{"formula": "Ba2F2ICl", "sg": "P4mm", "xc": "HSE06@PBE", "computed band gap [eV]": 5.49}